DFT results

formula; case; theory; remark; result
AlF2I* -> AlFI* + F* on γ-TiAl(110) with Al termination; -; optB88-vdW//rev-vdW-DF2; the same calculation in rev-vdW-DF2 missed its lab check; "Ea from the adsorbed reactant 0.66 eV; apparent activation energy relative to the gas-phase reactant -1.65 eV"
elementary step CH4* + * → CH3* + H* on Ru(0001); -; RPBE//rev-vdW-DF2; the reactant is unbound in this method, so this means little; Ea from the adsorbed reactant 0.97 eV
the reaction Ti(N(CH3)2)2CpN* → Ti(N(CH3)2)CpN* + N(CH3)2* on N/Ti-terminated TiN(100); -; optB88-vdW//rev-vdW-DF2; "the same calculation in rev-vdW-DF2 missed its lab check; the saddle has no imaginary mode on a rigid slab; the barrier may be too low, as DFT didn't follow the whole path"; Ea from the adsorbed reactant 0.45 eV
elementary step BHBr2* + * → BHBr* + Br* on Mo(111); -; optB88-vdW//rev-vdW-DF2; "the same calculation in rev-vdW-DF2 missed its lab check; a reactant or product has no intact minimum; further bonds break past the saddle"; "Ea from the adsorbed reactant 0.06 eV; apparent activation energy relative to the gas-phase reactant -2.84 eV"
the reaction CH3C* → CH3* + C* on Al/Co-terminated CoAl(110); -; r²SCAN+rVV10//rev-vdW-DF2; "the same calculation in rev-vdW-DF2 missed its lab check; the slab's lower magnetic state isn't used"; Ea from the adsorbed reactant 1.61 eV
reaction Co(iPr-dad)* → Co* + iPr-dad* on Co/Si-terminated CoSi(100); iPr-dad: 1,4-diisopropyl-1,4-diazabutadiene; r²SCAN+rVV10//rev-vdW-DF2; "the same calculation in rev-vdW-DF2 missed its lab check; the energy of spin polarization is rev-vdW-DF2's; the barrier may be too low, as DFT didn't follow the whole path; a much lower path may exist; the slab's lower magnetic state isn't used"; Ea from the adsorbed reactant 2.03 eV
reaction CH2C* → CH2* + C* on Si-terminated TiSi(210) (axes b < c < a); -; optB88-vdW//rev-vdW-DF2; the same calculation in rev-vdW-DF2 missed its lab check; Ea from the adsorbed reactant 1.84 eV
Cl dissociation step SiClN(C(CH3)(NCH(CH3)2))(CH(CH3)2)(ad) → SiN(C(CH3)(NCH(CH3)2))(CH(CH3)2)(ad) + Cl(ad) on the Ni/Si-terminated NiSi(111) slab; -; optB88-vdW//rev-vdW-DF2; "the same calculation in rev-vdW-DF2 missed its lab check; the surface itself rearranges"; Ea from the adsorbed reactant 0.33 eV